DFT results

K4Li2AlGaP4 [I222], -1.5% biaxial strain in the (001) plane / HSE06 hybrid DFT / unit-cell parameter a: 6.035 Å / b: 6.037 Å / length of lattice vector c: 14.97 Å / theoretical density: 2.380 g/cm³ / avg. NN distance r$_{NN}$: 2.723 Å / shortest Ga–neighbor distance in the first coordination shell: 2.431 Å